First-principles data

Formula & Space group & System & Theory & Remark & Substitution energy [eV] \\
\hline
cubic TiP2O7 & Pa-3, No. 205 & Ge_P defect, 1 out of 8 & LDA & doubtful: it includes the strain energy of another functional's geometry & 4.42 \\
Pb3S2Te & P-3m1, No. 164 & Se_Te defect, 1 out of 4 & r²SCAN & - & -0.36 \\
GeSi7 & P3m1, No. 156 & Sb_Ge defect, 1 out of 4 & LDA & doubtful: it includes the strain energy of another functional's geometry & 0.89 \\
Al7P3As4 & C2, No. 5 & Ge_Al defect (site 2 of 4), 1 out of 14 & vdW-DF2 & doubtful: it includes the strain energy of another functional's geometry & 2.47 \\
In4Sn3Pb & I-42m & Al substituting for Pb, 1 in 4 & PBEsol & - & 0.36 \\
Sn4S3Se5 & P1, No. 1 & In_Sn defect (site 3 of 4), 1 out of 8 & r2SCAN+D3(BJ) & - & 0.40 \\
Ga2In3As5 & Cm, No. 8 & Ge_In defect (site 3 of 3), 1 out of 9 & rev-vdW-DF2 & doubtful: it includes the strain energy of another functional's geometry & 0.56 \\
Cu2SeTe & Pmm2 & Ag substituting for Cu (8-fold site), 1 in 16 & PBE+D3(BJ) & - & 0.32 \\
Al2O3 & R-3, No. 148 & N_O defect, 1 out of 24 & MACE-MPA-0 (machine-learned potential) & - & 5.15 \\
Ga4Al3Sb7 & Cm & As substituting for Sb (site 1 of 7), 1 in 21 & MACE-MPA-0 (machine-learned potential) & - & -0.43 \\
Sn7Si & P-43m, No. 215 & P_Si defect, 1 out of 4 & PBEsol & - & 0.10 \\
SnSiO4 & Cmmm, No. 65 & N_O defect (4-fold site), 1 out of 16 & SevenNet-l3i5+D3(BJ) (machine-learned potential) & - & 4.59 \\
BaNbS3 & P63/mmc & Bi substituting for Nb, 1 in 6 & vdW-DF & doubtful: it includes the strain energy of another functional's geometry & 2.92 \\
WGeSi & I4mm, No. 107 & Al_Ge defect, 1 out of 9 & rev-vdW-DF2 & doubtful: it includes the strain energy of another functional's geometry & -0.87 \\
Mo3ReS8 & Pmm2, No. 25 & Se_S defect (site 4 of 4), 1 out of 16 & LDA & doubtful: it includes the strain energy of another functional's geometry & 0.56 \\
sinoite (Si2N2O) & - & Sb_Si defect, 1 out of 12 & PBEsol & - & 6.13 \\
Ga4SeS3 & P3m1, No. 156 & Br_Se defect, -2.4% biaxial strain in the (0001) plane, 1/4 doping & PBE+D3(BJ) & doubtful & 0.78 \\
BC2N & P2221 & P substituting for N, under -0.8% of biaxial strain in the (010) plane, 1 in 8 & MACE-MPA-0 (machine-learned potential) & - & 4.55 \\
Mg3Cu2As2Te & P4/mmm, No. 123 & Bi_Te defect, 1 out of 4 & PET-MAD-S 1.6 (machine-learned potential) & - & 1.66 \\
Sn3Se2Te & P-3m1 & As substituting for Te, 1 in 4 & PBE & - & 0.63 \\
Hf3WSi8 & Amm2, No. 38 & Zr_Hf defect (site 2 of 2), 1 out of 12 & PBEsol & doubtful: the cells may differ in a second way, such as a distortion that only some of them made, so their differences needn't come from the stated change & -0.56 \\
HfTi2N3 & P-3m1, No. 164 & Sn_Ti defect, 1 out of 8 & PBEsol & - & 6.82 \\
SiGe & P6_3mc, No. 186 & Sb_Si defect (site 2 of 2), 1 out of 16 & MACE-MPA-0 (machine-learned potential) & - & 0.52 \\
CaN2 & I4/mmm & C substituting for N, 1 in 16 & MACE-MPA-0 (machine-learned potential) & - & 0.00 \\
zincblende SnGe & - & Sb_Sn defect, 1 out of 16 & PBE & doubtful: it includes the strain energy of another functional's geometry & 0.49 \\
SnGeSi & P-3m1, No. 164 & Ga_Si defect, 1 out of 8 & PBE & doubtful: it includes the strain energy of another functional's geometry & -0.22 \\
MgZnO2 & P4/mmm, No. 123 & F_O defect (next to 4 Mg and 2 Zn), 1 out of 16 & PBEsol & doubtful & 1.06 \\
luzonite-type Ga3InP4 & P-43m, No. 215 & Co_Ga defect, 1 out of 12 & MACE-MPA-0+D3(BJ) (machine-learned potential) & - & 0.95 \\
Ti2NbCAs2 & P3m1, No. 156 & Mn_Ti defect (6-fold site), 1 out of 8 & SevenNet-0 (machine-learned potential) & - & 1.32 \\
Ta2NbN3 & P-6, No. 174 & C_N defect, 1 out of 18 & PBEsol & doubtful: it includes the strain energy of another functional's geometry & 2.04 \\
AlF3 & Cmcm, No. 63 & Pb_Al defect (site 1 of 2), 1 out of 6 & LDA & doubtful: it includes the strain energy of another functional's geometry & 7.79 \\
HfTaPtSe6 & - & S substituting for Se (next to 1 Hf and 2 Ta) in a sheet, 1 in 18 & PBE & - & -0.39 \\